{"formula": "wurtzite AlN", "sg": "P63mc", "case": "(10-10) surface, 10.8 Å film", "xc": "PBEsol", "remark": "doubtful: it includes the strain energy of another functional's geometry", "surface energy per unit area [J m⁻²]": 2.27}